Computed values

Q: What does DFT (r2SCAN) give for Y3GaO6 (space group Cmc2_1, #36)?
A: The stiffness matrix element C44 is 60.8 GPa, the stiffness matrix element C55 is 54.0 GPa and the stiffness matrix element C66 is 50.3 GPa.

Task: estimate the DFT (r2SCAN) result for double perovskite LiLa2SbO6.
Answer: stiffness matrix element C46 4.0 GPa